Calculated properties

tetragonal hafnium silicate (HfSiO₄) [I4₁/amd, tetragonal], nickel substituting for hafnium (NiHf), charge -2, spin 1, about C2v symmetry, nucleus: O with 1 Si at 1.61 Å, 1 Ni at 2.07 Å and 1 Hf at 2.18 Å, 2.07 Å from the atom with the most spin, mean of 2 alike
functional: r²SCAN on HSE06 geometries
¹⁷O nuclear quadrupole coupling e²Qq/h: 3.00 MHz
site spin magnetisation (Voronoi-cell integration): 0.034 electrons

cubic KTO (KTaO₃) [Pm3̄m, cubic], cubic perovskite structure
functional: DFT-r2SCAN
net Bader charge of Ta on the site with 6 O nearest neighbors: 2.99 e
net Bader charge of O on the site with 2 Ta nearest neighbors: -1.27 e
net Bader charge of K on the site with 12 O nearest neighbors: 0.83 e

amorphous mixed oxide of indium, gallium and zinc in the atomic proportions 3:1:1, Zn atom (neighbours O at 1.96, 1.99 and 2.04 Å; H at 1.60 Å; nearest metal In at 3.06 Å; 1.6 Å from the defect) at an O vacancy holding one H (charge -1; as H on metal; the missing O was bonded to 2 In and 2 Zn; nearest metals Zn at 1.7 Å, In at 2.2 Å, Zn at 2.3 Å, In at 2.6 Å and Zn at 3.7 Å)
functional: DFT-r2SCAN
remark: such values missed their lab check; a learned potential made the glass; it may ionize in a larger cell; metals trap two of the electrons, and in HSE06 such forms are almost never as stable as charge +1; the sign means little, as η is near 1
C_Q (e²qQ/h) of ⁶⁷Zn: 19.5 MHz
electric field gradient asymmetry parameter: 0.99

slab of Pca2_1 Hf₀.₅Zr₀.₅O₂(111) in contact on both sides with the (111) surface of short-circuited platinum electrodes, 6 cation planes thick, ordered alloy, fcc Pt strained to fit the film, abrupt single-domain model, polarization counted from cubic fluorite, with Nb in place of all the outermost cations and 1/2 O added for each outermost cation at its top interface
functional: RPBE on r²SCAN+rVV10 geometries
remark: not checked against measurements; an electrode reconstructed; rough, as the potential in the film isn't linear
ΔΦ_Bn (mean of top and bottom interfaces, up minus down polarization): 0.02 eV

the third transition state in the aqueous cleavage of the Si-O bond of SiF3-OSiH3 (a cluster model of SiO2) by NH2OH (by its O), 3 further explicit waters, etchant at 1 mol/L, associative path; at this point: Si-O forms
functional: ωB97M-V/SMD//B3LYP-D4
Wiberg bond index of the Si–O bond to the leaving group: 0.65
IAO partial charge of the central Si: 1.98 e
q_IAO(leaving O): -1.02 e
Wiberg bond index (WBI) for the incipient Si–O bond: 0.06

Si-Ge bond oxidation by H₂O₂ + F⁻ (aqueous, SiGe cluster model Si(GeH₃)₃-GeH₃), multi-step oxidation pathway, 3 extra explicit waters, 1 mol L⁻¹ pre-associated etchant
functional: r²SCAN-D4/SMD//B3LYP-D4
remark: this method missed its lab check; ωB97M-V's barriers for Ge and SiGe are far above those from measured etch rates
maximum Gibbs energy rise from the reactants or any minimum to a later transition state at 25 °C: 78.9 kJ mol⁻¹
base-10 logarithm of the per-bond Eyring rate in s⁻¹ at 25 °C and a pre-associated etchant concentration of 1 mol L⁻¹: -1.0

bare non-crystalline Al₂O₃, C atom (in C4H12NSi; bonded to 3 H and Si; one of 2 alike) of reacted SiMe3(NMe2) (split into C4H12NSi (on Al and O) and CH3 (on Al)), 0.90 nm⁻² coverage
functional: HSE06 ΔSCF on r²SCAN+rVV10 geometries
remark: not checked against measurements; one small patch, and a learned potential made the glass; other products may be lower
XPS chemical shift of C 1s with respect to C bonded to 3 H and one Si in gaseous (dimethylamino)trimethylsilane: 0.59 eV

a-Si₂N₂O slab carrying 1.7 NH₂, 3.4 OH and 3.4 NH per nm² of surface, etch step (*N)(*O)2SiF + HF(g) → (*O)2SiF2 + *NH (HF breaking the Si-N back bond, with a neighbouring group of the surface as the proton's relay), at the reacting Si, whose initial neighbours F, O, O and N sit at 1.59, 1.62, 1.62 and 1.70 Å, with cleavage of the 1.70 Å bond, lateral cell area 1.18 nm²
functional: r²SCAN+rVV10
remark: not checked against measurements; one patch of a glass that a learned potential made; one site of one small amorphous model; the surface is metastable, as it has a lower form
adsorption energy E_ads before reaction (negative = exothermic): -0.83 eV

gas-phase ligand-exchange reaction Mo(CH₂CHCH₂)₄ + Al(CH₃)₃ → Mo(CH₂CHCH₂)₃(CH₃) + Al(CH₂CHCH₂)(CH₃)₂
functional: ωB97X-D3(BJ)
activation entropy ΔS‡ at 298 K and 1 bar for the singlet pathway from isolated reactants: -171.9 J/(mol K)
ZPE correction to the singlet barrier height measured from the isolated reactants: 0.6 kJ mol⁻¹

reaction Ni(CH3CH(CH2)CH3)(tmeda)Cl* → Ni(CH3C(CH2)CH3)(tmeda)Cl* + H* on Al-terminated Ni2Al3(10-11), tmeda: tetramethylethylenediamine
functional: harmonic transition-state theory on RPBE//rev-vdW-DF2
remark: further bonds break past the saddle
log10 of the forward rate coefficient in s⁻¹ at 200 °C: 3.7
log10 of the forward rate coefficient in s⁻¹ at 300 °C: 5.4
log10 of the forward rate coefficient in s⁻¹ at 400 °C: 6.6

B1 magnesium oxide, iron substituting for magnesium (FeMg), charge +2, spin 2, about D4h symmetry, nucleus: Mg with 6 O at 2.06 to 2.16 Å, 4.25 Å from the atom with the most spin, mean of 2 alike
functional: DD-PBE0 on HSE06 geometries
remark: the isotropic part lacks core polarization
isotropic hyperfine constant a(²⁵Mg): -0.35 MHz
²⁵Mg axial hyperfine parameter b (A∥ = a + 2b): -0.12 MHz

aqueous cleavage of the Si-As bond of SiH2(OH)-AsH2 (a cluster model of arsenic-doped silicon) by HF2⁻ with NH4⁺, extra explicit H2O: 3, etchant: 1 mol/L, preassociated, mechanism: associative
functional: LC-ωPBE-D3(BJ)/SMD//B3LYP-D4
remark: this method missed its lab check
free energy of the pre-reaction complex with respect to the isolated reactants at 25 °C: 22.8 kJ mol⁻¹
activation free energy ΔG‡ from the isolated reactants to TS1 at 25 °C (H transfer with formation of the Si-F bond): 50.7 kJ mol⁻¹
Gibbs energy of the addition intermediate at 25 °C measured from the isolated reactants: 40.2 kJ mol⁻¹
G(product complex) − G(separated reactants) at 25 °C: -66.7 kJ mol⁻¹

Nb_4 supported on non-terminated Ge(100) with a p(2×2) buckled-dimer structure, putative global minimum, unreacted with the surface
functional: DFT-PBEsol
remark: the same calculation in r2SCAN+rVV10 missed its lab check; an atom lies within the surface; the program warned about an electronic state; the flat form isn't level
average binding energy per atom of the supported cluster, free-atom reference (positive = bound): 6.90 eV

[Pb(C₂H₄NO₂)(OH)(H₂O)] dissolved in water, distorted seesaw, singlet, ligand bound by 1 amine N and 1 carboxyl O; ligand, in any protonation state: glycinate
functional: B3LYP-D4/C-PCM with no outer waters
O–H bond length for the most positively charged H: 0.971 Å
zero-point energy correction: 272.9 kJ mol⁻¹
ligancy of Pb: 4

Si(100)-(2×1):H with one H per dimer atom, etch step (*Si)SiI3 → *SiI + SiI2(g) (SiI2 leaving; once the site has reacted with 2 HI), 1.18 nm² supercell
functional: r²SCAN+rVV10
remark: its k-points omit Γ, so the gap may be too wide
HOMO level of the slab before the etch step (E_vac = 0): -5.51 eV
E_LUMO (slab, before reaction, vs. vacuum): -3.72 eV

aqueous [As(H₂PO₄)₂(OH)₄]⁻ ion, octahedral, singlet, ligand bound by 2 phosphoryl O, protonated at phosphoryl O ×4; ligand, in any protonation state: phosphate
functional: B3LYP-D4/C-PCM with no outer waters
O–H bond length for the most positively charged H: 0.973 Å
zero-point energy correction: 350.6 kJ mol⁻¹
ligancy of As: 6